Q: What does r²SCAN+rVV10 give for defect chalcopyrite HgIn2Te4 (remark: without LO-TO splitting)?
A: The highest Γ-point phonon frequency is 178 cm⁻¹.

Task: estimate the r2SCAN meta-GGA result for Mg3Mn4S8 (space group C2/m) (remark: has imaginary modes; without LO-TO splitting).
Answer: highest Γ-point phonon frequency 332 cm⁻¹